Computed values

Compound; Case; Functional; Remark; Principal ¹¹B hyperfine value (smallest in size) [MHz]; Principal ¹¹B hyperfine value (middle in size) [MHz]; Principal ¹¹B hyperfine value (largest in size) [MHz]; Core-polarization part of the isotropic ¹¹B hyperfine coupling [MHz]
monoclinic hafnium oxide; boron incorporated on the hafnium sublattice (B_Hf), charge +1, spin 1, about C1 symmetry, nucleus: B with 3 O at 1.36 to 1.40 Å and 1 Hf at 2.55 Å, part of the defect, 3.08 Å from the atom with the most spin; HSE06; "a lower, rearranged state exists; in a test radical the isotropic part was over 25% off the all-electron value"; -0.13; 0.43; -0.83; 0.06